* an isolated pair of neutral He and Nb atoms, lowest electronic state found, relative to the separate atoms: scalar-relativistic CCSD(T) (remark: not checked against measurements) interaction energy at a separation of 1.3 Å 5.052 eV, interaction energy at a separation of 1.4 Å 3.053 eV, interaction energy at a separation of 1.5 Å 1.803 eV, interaction energy at a separation of 1.6 Å 1.043 eV, interaction energy at a separation of 1.8 Å 0.346 eV, interaction energy at a separation of 2 Å 0.143 eV
* an isolated pair of neutral As and Pb atoms, lowest electronic state found, relative to the separate atoms: scalar-relativistic MP2 (remark: not checked against measurements) interaction energy at a separation of 0.6 Å 1729.3 eV, interaction energy at a separation of 0.8 Å 603.1 eV, interaction energy at a separation of 0.9 Å 369.8 eV, interaction energy at a separation of 1 Å 228.7 eV
* isolated system of one neutral magnesium atom and one neutral barium atom, pair energy minus the sum of the isolated-atom energies, lowest state found: scalar-relativistic CCSD(T) (remark: not checked against measurements) interaction energy at a separation of 0.6 Å 744.5 eV, interaction energy at a separation of 0.7 Å 456.7 eV, interaction energy at a separation of 0.8 Å 284.8 eV, interaction energy at a separation of 0.9 Å 185.4 eV, interaction energy at a separation of 1 Å 126.8 eV, interaction energy at a separation of 1.1 Å 90.61 eV
* isolated system of one neutral neon atom and one neutral strontium atom, pair energy minus the sum of the isolated-atom energies, lowest state found: scalar-relativistic Hartree-Fock (remark: not checked against measurements) interaction energy at a separation of 1.8 Å 3.640 eV, interaction energy at a separation of 2 Å 1.789 eV, interaction energy at a separation of 2.2 Å 0.972 eV, interaction energy at a separation of 2.4 Å 0.604 eV, interaction energy at a separation of 2.6 Å 0.421 eV, interaction energy at a separation of 2.8 Å 0.314 eV
* isolated system of one neutral scandium atom and one neutral lead atom, pair energy minus the sum of the isolated-atom energies, lowest state found: scalar-relativistic CCSD(T) (remark: not checked against measurements; lacks spin-orbit coupling, which matters here) interaction energy at a separation of 1 Å 193.2 eV, interaction energy at a separation of 1.1 Å 130.1 eV, interaction energy at a separation of 1.2 Å 88.88 eV, interaction energy at a separation of 1.3 Å 60.99 eV, interaction energy at a separation of 1.4 Å 41.92 eV, interaction energy at a separation of 1.5 Å 28.38 eV
* an isolated pair of neutral Cr and Rh atoms, lowest electronic state found, relative to the separate atoms: scalar-relativistic ωB97M-V (remark: not checked against measurements) interaction energy at a separation of 0.25 Å 10992.0 eV, interaction energy at a separation of 0.3 Å 7146.6 eV, interaction energy at a separation of 0.35 Å 4787.1 eV, interaction energy at a separation of 0.4 Å 3340.0 eV, interaction energy at a separation of 0.45 Å 2394.3 eV, interaction energy at a separation of 0.5 Å 1759.5 eV
* isolated system of one neutral selenium atom and one neutral indium atom, pair energy minus the sum of the isolated-atom energies, lowest state found: scalar-relativistic ωB97M-V (remark: not checked against measurements; the basis may hold a barely bound electron too tightly) interaction energy at a separation of 0.4 Å 4801.9 eV
* isolated system of one neutral krypton atom and one neutral molybdenum atom, pair energy minus the sum of the isolated-atom energies, lowest state found: scalar-relativistic ωB97M-V (remark: not checked against measurements) interaction energy at a separation of 1.3 Å 58.28 eV, interaction energy at a separation of 1.4 Å 39.39 eV, interaction energy at a separation of 1.5 Å 26.72 eV, interaction energy at a separation of 1.6 Å 18.19 eV, interaction energy at a separation of 1.8 Å 8.477 eV, interaction energy at a separation of 2 Å 4.073 eV
* isolated system of one neutral sulfur atom and one neutral strontium atom, pair energy minus the sum of the isolated-atom energies, lowest state found: scalar-relativistic r2SCAN (remark: not checked against measurements) interaction energy at a separation of 0.5 Å 1192.0 eV, interaction energy at a separation of 0.6 Å 675.3 eV, interaction energy at a separation of 0.7 Å 419.9 eV, interaction energy at a separation of 0.8 Å 276.1 eV, interaction energy at a separation of 0.9 Å 184.6 eV, interaction energy at a separation of 1 Å 122.9 eV
* isolated system of one neutral iron atom and one neutral cadmium atom, pair energy minus the sum of the isolated-atom energies, lowest state found: scalar-relativistic PBE0 (remark: not checked against measurements) interaction energy at a separation of 1.3 Å 41.94 eV, interaction energy at a separation of 1.4 Å 28.30 eV, interaction energy at a separation of 1.5 Å 18.77 eV, interaction energy at a separation of 1.6 Å 12.48 eV, interaction energy at a separation of 1.8 Å 5.326 eV, interaction energy at a separation of 2 Å 2.132 eV
* isolated system of one neutral silicon atom and one neutral selenium atom, pair energy minus the sum of the isolated-atom energies, lowest state found: scalar-relativistic Hartree-Fock (remark: not checked against measurements) interaction energy at a separation of 1.1 Å 56.30 eV, interaction energy at a separation of 1.2 Å 36.84 eV, interaction energy at a separation of 1.3 Å 23.01 eV, interaction energy at a separation of 1.4 Å 13.32 eV, interaction energy at a separation of 1.5 Å 6.711 eV, interaction energy at a separation of 1.6 Å 2.353 eV
* isolated system of one neutral gallium atom and one neutral hafnium atom, pair energy minus the sum of the isolated-atom energies, lowest state found: scalar-relativistic ωB97M-V (remark: not checked against measurements; lacks spin-orbit coupling, which matters here) interaction energy at a separation of 1 Å 167.7 eV, interaction energy at a separation of 1.1 Å 106.6 eV, interaction energy at a separation of 1.2 Å 68.55 eV, interaction energy at a separation of 1.3 Å 44.41 eV, interaction energy at a separation of 1.4 Å 28.94 eV, interaction energy at a separation of 1.5 Å 18.93 eV
* isolated system of one neutral oxygen atom and one neutral chromium atom, pair energy minus the sum of the isolated-atom energies, lowest state found: scalar-relativistic PBE0 (remark: not checked against measurements) interaction energy at a separation of 0.9 Å 35.01 eV, interaction energy at a separation of 1 Å 18.84 eV, interaction energy at a separation of 1.1 Å 8.936 eV, interaction energy at a separation of 1.2 Å 2.833 eV, interaction energy at a separation of 1.3 Å -0.957 eV, interaction energy at a separation of 1.4 Å -3.017 eV
* isolated system of one neutral calcium atom and one neutral thallium atom, pair energy minus the sum of the isolated-atom energies, lowest state found: scalar-relativistic r2SCAN (remark: not checked against measurements) interaction energy at a separation of 0.7 Å 736.0 eV, interaction energy at a separation of 0.8 Å 444.1 eV, interaction energy at a separation of 0.9 Å 279.4 eV
* isolated system of one neutral technetium atom and one neutral iodine atom, pair energy minus the sum of the isolated-atom energies, lowest state found: scalar-relativistic r2SCAN (remark: not checked against measurements; r2SCAN's free Tc atom has a configuration that isn't the lowest in CCSD(T)) interaction energy at a separation of 1.1 Å 176.7 eV, interaction energy at a separation of 1.2 Å 116.7 eV, interaction energy at a separation of 1.3 Å 77.79 eV, interaction energy at a separation of 1.4 Å 51.25 eV, interaction energy at a separation of 1.5 Å 33.33 eV, interaction energy at a separation of 1.6 Å 21.18 eV
* an isolated pair of neutral Ar and K atoms, lowest electronic state found, relative to the separate atoms: scalar-relativistic LDA (remark: not checked against measurements) interaction energy at a separation of 1.6 Å 13.36 eV, interaction energy at a separation of 1.8 Å 6.714 eV, interaction energy at a separation of 2 Å 3.225 eV, interaction energy at a separation of 2.2 Å 1.481 eV, interaction energy at a separation of 2.4 Å 0.648 eV, interaction energy at a separation of 2.6 Å 0.266 eV
* an isolated pair of neutral Se and Sn atoms, lowest electronic state found, relative to the separate atoms: scalar-relativistic ωB97M-V (remark: not checked against measurements) interaction energy at a separation of 2.2 Å -4.239 eV
* isolated system of one neutral zinc atom and one neutral tellurium atom, pair energy minus the sum of the isolated-atom energies, lowest state found: scalar-relativistic LDA (remark: not checked against measurements) interaction energy at a separation of 0.3 Å 9464.4 eV, interaction energy at a separation of 0.35 Å 6357.8 eV, interaction energy at a separation of 0.4 Å 4474.2 eV, interaction energy at a separation of 0.45 Å 3175.3 eV, interaction energy at a separation of 0.5 Å 2260.9 eV, interaction energy at a separation of 0.6 Å 1234.4 eV
* isolated system of one neutral tellurium atom and one neutral thallium atom, pair energy minus the sum of the isolated-atom energies, lowest state found: scalar-relativistic Hartree-Fock (remark: not checked against measurements; lacks spin-orbit coupling, which matters here) interaction energy at a separation of 1.2 Å 153.7 eV, interaction energy at a separation of 1.3 Å 100.3 eV, interaction energy at a separation of 1.4 Å 66.08 eV, interaction energy at a separation of 1.5 Å 43.78 eV, interaction energy at a separation of 1.6 Å 29.00 eV, interaction energy at a separation of 1.8 Å 12.32 eV
* an isolated pair of neutral Ni and Ga atoms, lowest electronic state found, relative to the separate atoms: scalar-relativistic ωB97M-V (remark: not checked against measurements) interaction energy at a separation of 0.25 Å 9032.8 eV, interaction energy at a separation of 0.3 Å 5880.8 eV, interaction energy at a separation of 0.35 Å 4010.1 eV, interaction energy at a separation of 0.4 Å 2692.9 eV, interaction energy at a separation of 0.45 Å 1859.5 eV, interaction energy at a separation of 0.5 Å 1325.4 eV
* isolated system of one neutral fluorine atom and one neutral scandium atom, pair energy minus the sum of the isolated-atom energies, lowest state found: scalar-relativistic MP2 (remark: not checked against measurements) interaction energy at a separation of 0.125 Å 9525.0 eV, interaction energy at a separation of 0.15 Å 6977.7 eV, interaction energy at a separation of 0.2 Å 4045.2 eV, interaction energy at a separation of 0.25 Å 2523.1 eV, interaction energy at a separation of 0.3 Å 1677.6 eV, interaction energy at a separation of 0.35 Å 1179.3 eV
* isolated system of one neutral titanium atom and one neutral technetium atom, pair energy minus the sum of the isolated-atom energies, lowest state found: scalar-relativistic CCSD(T) (remark: not checked against measurements) interaction energy at a separation of 0.35 Å 4375.7 eV, interaction energy at a separation of 0.4 Å 3039.7 eV, interaction energy at a separation of 0.45 Å 2185.6 eV, interaction energy at a separation of 0.5 Å 1607.1 eV, interaction energy at a separation of 0.6 Å 915.0 eV, interaction energy at a separation of 0.8 Å 296.5 eV
* isolated system of one neutral carbon atom and one neutral ruthenium atom, pair energy minus the sum of the isolated-atom energies, lowest state found: scalar-relativistic r2SCAN (remark: not checked against measurements) interaction energy at a separation of 0.15 Å 8712.1 eV, interaction energy at a separation of 0.2 Å 5136.0 eV, interaction energy at a separation of 0.25 Å 3266.0 eV, interaction energy at a separation of 0.3 Å 2144.6 eV, interaction energy at a separation of 0.35 Å 1454.7 eV, interaction energy at a separation of 0.4 Å 1019.8 eV
* isolated system of one neutral germanium atom and one neutral hafnium atom, pair energy minus the sum of the isolated-atom energies, lowest state found: scalar-relativistic MP2 (remark: not checked against measurements; lacks spin-orbit coupling, which matters here; less sure, as one determinant describes the pair poorly) interaction energy at a separation of 1.6 Å 10.26 eV, interaction energy at a separation of 2 Å -0.848 eV
* isolated system of one neutral calcium atom and one neutral vanadium atom, pair energy minus the sum of the isolated-atom energies, lowest state found: scalar-relativistic r2SCAN (remark: not checked against measurements) interaction energy at a separation of 0.5 Å 917.7 eV, interaction energy at a separation of 0.6 Å 536.6 eV, interaction energy at a separation of 0.7 Å 306.3 eV
* isolated system of one neutral oxygen atom and one neutral magnesium atom, pair energy minus the sum of the isolated-atom energies, lowest state found: scalar-relativistic MP2 (remark: not checked against measurements) interaction energy at a separation of 0.07 Å 12396.3 eV, interaction energy at a separation of 0.1 Å 7349.0 eV, interaction energy at a separation of 0.125 Å 5157.2 eV, interaction energy at a separation of 0.15 Å 3806.2 eV, interaction energy at a separation of 0.2 Å 2303.3 eV, interaction energy at a separation of 0.25 Å 1509.0 eV
* isolated system of one neutral magnesium atom and one neutral cobalt atom, pair energy minus the sum of the isolated-atom energies, lowest state found: scalar-relativistic CCSD(T) (remark: not checked against measurements; less sure, as one determinant describes the pair poorly) interaction energy at a separation of 1.1 Å 33.47 eV, interaction energy at a separation of 1.5 Å 7.015 eV
* isolated system of one neutral nitrogen atom and one neutral chlorine atom, pair energy minus the sum of the isolated-atom energies, lowest state found: scalar-relativistic CCSD(T) (remark: not checked against measurements) interaction energy at a separation of 0.35 Å 821.2 eV, interaction energy at a separation of 0.4 Å 586.5 eV, interaction energy at a separation of 0.45 Å 433.8 eV, interaction energy at a separation of 0.5 Å 331.3 eV, interaction energy at a separation of 0.6 Å 206.0 eV, interaction energy at a separation of 0.7 Å 122.6 eV
* an isolated pair of neutral Pd atoms, lowest electronic state found, relative to the separate atoms: scalar-relativistic Hartree-Fock (remark: not checked against measurements) interaction energy at a separation of 0.8 Å 573.0 eV, interaction energy at a separation of 0.9 Å 342.5 eV, interaction energy at a separation of 1 Å 213.3 eV, interaction energy at a separation of 1.1 Å 137.2 eV, interaction energy at a separation of 1.2 Å 88.81 eV, interaction energy at a separation of 1.3 Å 58.57 eV
* isolated system of one neutral xenon atom and one neutral gold atom, pair energy minus the sum of the isolated-atom energies, lowest state found: scalar-relativistic MP2 (remark: not checked against measurements) interaction energy at a separation of 1.2 Å 148.0 eV, interaction energy at a separation of 1.3 Å 95.94 eV, interaction energy at a separation of 1.4 Å 62.67 eV, interaction energy at a separation of 1.5 Å 41.09 eV, interaction energy at a separation of 1.6 Å 26.93 eV, interaction energy at a separation of 1.8 Å 11.35 eV
* an isolated pair of neutral Mn and Hf atoms, lowest electronic state found, relative to the separate atoms: scalar-relativistic ωB97M-V (remark: not checked against measurements; lacks spin-orbit coupling, which matters here) interaction energy at a separation of 1.6 Å 4.633 eV, interaction energy at a separation of 1.8 Å 1.814 eV, interaction energy at a separation of 2 Å 0.593 eV
* isolated system of one neutral carbon atom and one neutral technetium atom, pair energy minus the sum of the isolated-atom energies, lowest state found: scalar-relativistic CCSD(T) (remark: not checked against measurements) interaction energy at a separation of 0.45 Å 731.2 eV, interaction energy at a separation of 0.5 Å 541.8 eV, interaction energy at a separation of 0.6 Å 310.1 eV, interaction energy at a separation of 0.7 Å 178.8 eV, interaction energy at a separation of 0.8 Å 101.9 eV, interaction energy at a separation of 0.9 Å 55.63 eV